Computed values

lead promethium indium bromide (PbPmInBr6) (P-31c) by r2SCAN+rVV10 => mean Bader charge on lead atoms 1.21 e, mean Bader charge on promethium atoms 2.03 e, mean Bader charge on indium atoms 0.78 e, mean Bader charge on bromine atoms -0.67 e
C16H18ClN3O (P-1) by r2SCAN+rVV10 => mean Bader charge on carbon atoms 0.20 e, mean Bader charge on hydrogen atoms 0.08 e, mean Bader charge on oxygen atoms -1.25 e, mean Bader charge on nitrogen atoms -1.01 e, mean Bader charge on chlorine atoms -0.29 e
intermetallic V3FeRu2 (Cmmm) by r2SCAN meta-GGA => mean Bader charge on vanadium atoms 1.00 e, mean Bader charge on iron atoms -0.53 e, mean Bader charge on ruthenium atoms -1.23 e
GeSCl (Cm) by r2SCAN+rVV10 => mean Bader charge on germanium atoms 1.24 e, mean Bader charge on sulfur atoms -0.71 e, mean Bader charge on chlorine atoms -0.54 e